DFT results

PBEsol predicts that tetragonal Ni₂Mo₂Si₃Ge (P4mm) has a density of states N(E) averaged over approximately EF ± 0.2 eV of 0.729 states/eV per atom. PBEsol gives B2 MnPd (Pm3̄m) (+2.4% (001) biaxial strain, out-of-plane dimension fixed) (remark: not the ground state) a density of states N(E) averaged over approximately EF ± 0.2 eV of 0.549 states/eV per atom, a ⟨vF⟩ of 5.084 10⁵ m/s, a spin polarisation of the electronic states near the Fermi level of -50.71 %, a maximum local spin moment of 3.931 μ_B, a magnetocrystalline anisotropy energy (positive for an easy axis) of 0.034 meV per atom and a MAE per unit volume (positive for easy-axis anisotropy) of 0.363 MJ/m³. Measurements on unstrained MnPd (P4/mmm) find an ordered moment of 4.4 μB (for Mn, neutron diffraction). HSE06 gives SrMoS3 (Pm-3m) (at 6 GPa) a density of states N(E) averaged over approximately EF ± 0.2 eV of 0.400 states/eV per atom. WC predicts that orthorhombic AgAu₂Pb (Cmc2₁) (cell parameters taken from AgAu₂Sn) (remark: doubtful) has a density of states N(E) averaged over approximately EF ± 0.2 eV of 0.364 states/eV per atom. PBEsol predicts that monoclinic Hf₄Co₂NiPt (Pm) (at 10 gigapascals) has a density of states N(E) averaged over approximately EF ± 0.2 eV of 0.652 states/eV per atom. LDA gives orthorhombic Pd₆AuAl₂ (Fmmm) a density of states N(E) averaged over approximately EF ± 0.2 eV of 0.398 states/eV per atom. PBEsol predicts that tetragonal CoPt₆Ni (P4/mmm) has a density of states N(E) averaged over approximately EF ± 0.2 eV of 1.333 states/eV per atom, a spin polarisation of the electronic states near the Fermi level of -30.72 %, a maximum local spin moment of 1.972 μ_B, an orbital moment m_orb of the most strongly magnetic element of 0.004 μ_B, a Voigt–Reuss–Hill shear modulus of 110.0 GPa and a Young's modulus E in the Hill approximation of 290.7 GPa. r²SCAN predicts that orthorhombic Y₄CuAuZn₂ (Pmm2) (cell parameters taken from Y₄CdAuZn₂) has a density of states N(E) averaged over approximately EF ± 0.2 eV of 0.656 states/eV per atom.